First-principles data

formula & space group & case & method & remark & calculated band gap [eV] \\
\hline
CdInGaGeN4 & I-4 & -3% uniaxial strain along [100] & PBEsol & - & 0.7 \\
CaCu3PdZn2 & Fmm2 & - & PBEsol & - & 0.0 \\
C6H4Br2O2Te & Pc & - & rVV10 & - & 1.9 \\
InGa3AsSb3 & Amm2 & - & MN15 & doubtful: the k-mesh, or the interpolation on it, may be too coarse & 0.4 \\
zirconium(IV) telluride & P6_3mc & - & rVV10 & - & 0.0 \\
Pd2CuSn & Fm-3m & - & PBEsol & - & 0.0 \\
MnCo & Pm-3m & +3% uniaxial strain along [001] & PBEsol+SOC & - & 0.0 \\
Sn2Si4C3Ge3 & Pmm2 & (010)-plane biaxial strain: -2% & HSE06 & - & 0.0 \\
Y2Au2In & P4/mbm & - & HSE06 & - & 0.0 \\
Zn2CrO4 & C2/c & using the Zn2WO4 cell parameters & HSE06 & - & 2.5 \\
BiInTe3 & R3m & - & LDA & - & 0.0 \\
Bi4Sb2Se3 & P-3m1 & - & HSE12 & - & 0.8 \\